1. ordered Mg$_{0.75}$Zn$_{0.25}$S in P-43m, #215: r²SCAN+D3(BJ)-ATM static dielectric constant 6.7